DFT results

PBEsol ΔSCF on r2SCAN+rVV10 geometries gives an N atom (in C2H6N; bonded to 2 C, and to Hf of the surface) of the adsorbed product of the step Hf(NMe2)4 → Hf(NMe2)3* + NMe2* on bare m-HfO2(-111) surface (0.76 nm⁻² coverage) (remark: not checked against measurements; the product may have lower forms) a N 1s XPS chemical shift vs. N bonded to 2 C and one Hf in gaseous tetrakis(dimethylamido)hafnium of -0.84 eV.
r2SCAN ΔSCF on r2SCAN+rVV10 geometries predicts that an N atom (bonded to 2 C and Zr; one of 3 alike) of intact adsorbed Zr(NMe2)4 on a-Si3N4 surface at coverages of 4.3 nm⁻² for NH2 and 4.3 nm⁻² for NH (0.86 nm⁻² coverage) (remark: not checked against measurements; one small patch, and a learned potential made the glass; the surface is metastable, as it has a lower form; partly dissociated, with a bond stretched by over 18%; a bond of the surface opens) has a change in N 1s binding energy from that of N bonded to 2 C and Zr in tetrakis(dimethylamino)zirconium vapour of -0.64 eV, an initial-state component of the N 1s chemical shift with respect to nitrogen bonded to 2 C and one Zr in gaseous tetrakis(dimethylamino)zirconium of 0.17 eV and a final-state (screening) part of the N 1s shift (relative to N bonded to 2 C and Zr in gaseous Zr(NMe2)4) of -0.81 eV.
PBEsol ΔSCF on r2SCAN+rVV10 geometries gives an N atom (in a molecule with no bond to the surface; bonded to 2 C; accepting an H bond from O) of intact adsorbed pyridine on α-cristobalite SiO2(101) with 4.9 Q³ silanols/nm² (0.61 nm⁻² coverage) (remark: not checked against measurements) a core-level N 1s binding-energy shift (relative to N bonded to 2 C in gaseous pyridine) of 0.44 eV.
HSE06 ΔSCF on r2SCAN+rVV10 geometries gives an N atom (in C6H6N; bonded to H and C, and to Zr of the surface) of the adsorbed product of the step OH* + aniline → NHPh* + H2O on hydroxylated monoclinic ZrO2 (-111) facet with 4.5 μ-OH groups per nm² (0.75 nm⁻² coverage) (remark: not checked against measurements; the product may have lower forms) a N 1s core-level shift (CLS) referenced to N bonded to 2 H and C in a free aniline molecule of -3.30 eV.